Calculations on an M-phase (P21/c) Hf0.5Zr0.5O2 (-111) film with 6 layers of metal ions and vacuum on both sides (Hf and Zr in alternate planes, bare, doped with 1 La for Hf and 1 F for O per 44 Å² cell, dopants in the middle layers) with r²SCAN+rVV10 (remark: not checked against measurements) yield a La incorporation energy from hexagonal La2O3 and HF with monoclinic HfO2 and H2O formed of 0.093 eV per La and a magnitude of the change in the vacuum-level step ΔE_vac due to doping of 0.37 eV.